Compound, Symmetry, Case, Functional, Remark, Surface energy [J/m²]
AgPd5Sc4, P4/mmm, "(110) surface plane, 9.3 Å film", r2SCAN meta-GGA, -, 1.24
SnTiS4, P21/c, "(001) surface plane, 12.2 Å film", PET-OMAD-S (machine-learned potential), -, -0.20
fully lithiated graphite (LiC6), -, "(10-10) surface plane, 3.7 Å film", PET-OMat-S (machine-learned potential), -, 3.63
SnInCu, F-43m, "(110) surface plane, 8.9 Å film", HSE06 hybrid DFT, doubtful: it includes the strain energy of another functional's geometry, 0.57
AlAuTi, F-43m, "(110) surface plane, 6.4 Å film", r2SCAN meta-GGA, -, 1.96
Al5Ni2RuTi2, P4/mmm, "(110) surface plane, 4.1 Å film", DFT (PBEsol), -, 1.99
aluminum arsenate, Cmmm, "(100) surface plane, 12.0 Å film", DFT (PBEsol), -, 2.23
HfSc5N4, C2/m, "(100) surface plane, 6.7 Å film", DFT (PBEsol), -, 1.26